Computed values

| crystal | space group | system | functional | remark | result |
|---|---|---|---|---|---|
| SnS-type monolayer SnS | - | +2% strain in the AC direction, ZZ lattice constant fixed, relaxed from a polar geometry | r²SCAN+rVV10 | not checked against measurements | lattice constant along the armchair axis 4.423 Å; lattice constant along the zigzag axis 3.965 Å; thickness between its outer atomic planes 2.94 Å; polar displacement of the metals along the armchair axis 0.476 Å; in-plane 2D polarization 366 pC/m; effective charge of a metal atom over its polar displacement 4.2 e |
| NH$_{2}$* + O* -> NH* + OH* on Ru (10-15) | - | - | harmonic transition-state theory on RPBE//rev-vdW-DF2 | - | log10 of the forward rate constant in s⁻¹ (200 °C, per site at unit coverages) -4.3; log10 of the forward rate constant in s⁻¹ (300 °C, per site at unit coverages) -1.4; log10 of the forward rate constant in s⁻¹ (400 °C, per site at unit coverages) 0.7; log10 of the backward rate constant in s⁻¹ (300 °C, per site at unit coverages) 2.1 |
| CrB4 | Immm | r2SCAN structure, axes a < b < c | LAK | the lattice has imaginary phonons at 295 K in one or more functionals | ballistic conductance per area (across the (001) plane) 0.244 ×10¹⁵ S/m²; ballistic conductance per area (across the (100) plane) 0.110 ×10¹⁵ S/m²; ballistic conductance per area (across the (010) plane) 0.274 ×10¹⁵ S/m²; ballistic conductance per area (across the (110) plane) 0.171 ×10¹⁵ S/m²; ballistic conductance per area (across the (101) plane) 0.160 ×10¹⁵ S/m²; ballistic conductance per area (across the (011) plane) 0.254 ×10¹⁵ S/m² |
| clean tungsten (110) surface | - | reaction SiH3(NiPr2) → SiH2(NiPr2)* + H* (SiH3(NiPr2) = (diisopropylamino)silane) at a full inhibitor layer of (dimethylamino)trimethylsilane (bound by SiMe3(NMe2) → SiC5H14N* + ½ H2; 2.0 per nm²), less one molecule per cell,, 1.48 nm² surface unit cell, gas-phase pressure of 10 Pa | transition-state theory on rev-vdW-DF2//r²SCAN+rVV10 | not checked against measurements; with estimated vibrations | Arrhenius activation energy of the reaction from the adsorbed state (250 °C) 0.04 eV; log10 of the rate constant of the reaction from the adsorbed state in s⁻¹ (250 °C) 12.6; log10 of the reverse rate constant in s⁻¹ (250 °C) 9.2; log10 of the reaction probability per collision (250 °C) 0.0 |